Simulation summary

Formula	Space group	Case	Theory	Remark	Result
V$_{2}$IrC (11$\bar{2}$0) surface	P6$_{3}$/mmc, #194	slab thickness = 4.2 Å	r2SCAN meta-GGA	-	WF 4.30 eV
LaYSc$_{2}$O$_{6}$ (110) surface	Pmn2$_{1}$, #31	slab thickness = 9.3 Å	HISS+SOC	doubtful: it includes the strain energy of another functional's geometry	specific surface energy 1.98 J/m²
Heusler ZrAu$_{2}$In	-	Zn$_\text{Au}$ center, 1/16 substitution	HSE06 hybrid DFT	doubtful	energy of substitution 0.95 eV
Rh$_{2}$Al$_{3}$ (0001) surface	P$\bar{3}$m1, #164	slab thickness = 10.2 Å	rev-vdW-DF2	doubtful: it includes the strain energy of another functional's geometry	specific surface energy 1.64 J/m²
CaMgTe$_{2}$Mo$_{2}$O$_{12}$	P$\bar{4}$, #81	-	r2SCAN+rVV10	-	absorption edge at α = 10 μm⁻¹ 3.443 eV; reflectivity at 589 nm 15.70 %; real part of the complex refractive index at 589 nm 2.312; imaginary refractive index (589 nm) 0.000; real part of the complex refractive index at 193 nm 2.334; imaginary refractive index (193 nm) 0.935
Bi$_{4}$SeS$_{2}$	R$\bar{3}$m, #166	-	r2SCAN+D3(BJ)	-	lattice parameter a 4.204 Å; lattice constant c 39.98 Å
In$_{5}$GaSb$_{6}$	C2, #5	-	HSE06 hybrid DFT	-	calculated electronic band gap 0.30 eV
Mo	-	(001) film, about 8 Å thick, with Nb for the outermost Mo	HSE12s	-	WF 3.82 eV